First-principles data

| crystal | symmetry | case | theory | result |
|---|---|---|---|---|
| Bi4VTe7 | No. 164 | - | r2SCAN+rVV10 | effective mass of holes in the a–b plane 1.2 m_0; effective hole mass along the crystallographic c axis 42 m_0 |
| TiNb4V | P-1 | - | DFT (r2SCAN) | density of states at the Fermi energy 1.32 per eV per atom |
| Fe2RuBr8 | No. 12 | 99Ru Mössbauer spectroscopy | r2SCAN+rVV10 | Ru isomer shift relative to Ru metal -0.83 mm/s; eQV_zz(Ru) -0.46 mm/s; electric field gradient V_zz at Ru -5.98 ×10²¹ V/m²; ruthenium electric field gradient (EFG) asymmetry parameter 0.46 |
| BaAu2GeSe4 | I222 | - | r2SCAN+rVV10 | elastic modulus c44 5.1 GPa; elastic modulus c55 12.0 GPa; elastic modulus c66 16.7 GPa |